## Co<sub>2</sub>AlSiGe (Cm)
PET-OMat-S (machine-learned potential) results
volume: 13.1 Å³/atom

## defect chalcopyrite HgAl<sub>2</sub>Te<sub>4</sub>
DFT (r2SCAN) results
calculated widest gap near the Fermi level: 1.528 eV
calculated gap between filled and empty levels: 1.528 eV

## La<sub>4</sub>RhO<sub>7</sub> (C2/m), neutral O-site vacancy (V<sub>O</sub>) (site 3 of 4), 36-atom supercell
hybrid DFT (HSE06) results
density of states within about 0.4 eV of the Fermi level: 0.079 states/eV per atom

## iridium trioxide (R-3c), (11-20) face, 12.0 Å thick
DFT (r2SCAN) results
surface energy: 0.94 J/m2

## Rb<sub>2</sub>Ga<sub>2</sub>Se<sub>3</sub>S (P1)
DFT (r2SCAN) results
density: 3.821 g/cm³
mean distance to the nearest neighbour: 2.645 Å
lattice constant a: 6.109 Å
lattice constant b: 7.044 Å
lattice constant c: 7.076 Å
mean distance from Ga to its 4 nearest neighbours: 2.388 Å

## WMoCu2Al8 (P312)
DFT (PBEsol) results
density of states within about 0.4 eV of the Fermi level: 0.573 states/eV per atom

## HfZrZn<sub>4</sub> (Immm), (100) face, 4.3 Å thick
r²SCAN+SOC results
calculated band gap: 0.00 eV

## Ga2SeS, sheet
DFT (r2SCAN) results
ionization potential: 6.22 eV

## Hf<sub>4</sub>SiC<sub>2</sub> (P2<sub>1</sub>/m)
DFT (PBEsol) results
density of states within about 0.4 eV of the Fermi level: 0.404 states/eV per atom

## yttrium zirconate (C2/m)
hybrid DFT (HSE06) results
calculated smallest direct gap: 6.079 eV

## AcOH (F-43m), (110) face, 10.3 Å thick
DFT (PBEsol) results
ionization potential: 4.02 eV

## CoAl5 (I4/mcm), Fe substituting for Co, 1 in 4
MS1 results
remark: doubtful: it includes the strain energy of another functional's geometry
substitution energy: 0.72 eV

## HfTi2SiC4 (P3m1)
PET-MAD-S 1.6 (machine-learned potential) results
volume: 13.0 Å³/atom

## LaYSbO2 (I4mm), (100) surface, 7.8 Å film
DFT (PBEsol) results
surface energy: 0.92 J/m2

## Ga<sub>5</sub>As<sub>4</sub>Sb (I-4), (100) face, 9.1 Å thick
r²SCAN+D3(BJ)-ATM results
electron affinity: 3.68 eV

## FeCo<sub>3</sub>Ni<sub>8</sub> (P-31m)
MEAM (force field) results
shear modulus (Hill average): 89.96 GPa
Young's modulus (Hill average): 234.8 GPa
elastic constant C11: 328.6 GPa
elastic constant C12: 143.4 GPa
elastic constant C13: 127.2 GPa
elastic constant C33: 356.3 GPa